Calculated properties

An In atom (bonded to 5 O and 1 H; to 6 O without the defect; 2.06 Å from the defect) at an O vacancy holding two H (charge 0; as two H on metals; the missing O was bonded to 2 In and 1 Zn; nearest metals In at 2.1 Å, In at 2.1 Å, Zn at 2.2 Å, In at 3.2 Å and Zn at 3.2 Å) in amorphous In-Ga-Zn oxide (In:Ga:Zn = 5:1:3) was studied in DFT-r2SCAN (remark: such values missed their lab check, which had only other elements; a learned potential made the glass), where its C_Q(¹¹⁵In) equals -160 MHz and its EFG asymmetry parameter η equals 0.24.
An In atom (bonded to 6 O at 2.14 to 2.42 Å) in amorphous multicomponent oxide with In, Ga and Zn cations in a mole ratio of 3:1:2 (quenched, defect-free, sample ID 4) was studied in DFT-r2SCAN (remark: such values missed their lab check, which had only other elements; a learned potential made the glass), where its C_Q(¹¹⁵In) equals 129 MHz and its EFG asymmetry parameter η equals 0.61.